Calculated properties

Crystal	Symmetry	Method	Mixing enthalpy with respect to P21/m CaAl2O4 and P21/m CaIn2O4 [meV per atom]
CaAlInO4	P21/m	DFT-LDA	28.56